Calculated properties

According to r2SCAN+DMFT at 600 K with a fixed double counting, paramagnetic, with an assumed rate for phonons, Ti6CN2 (P42/mnm) (double counting: fixed, kelvin: 600) (remark: with mostly assumed scattering) has a paramagnet's resistivity at 600 K by DMFT of 58 μΩ cm.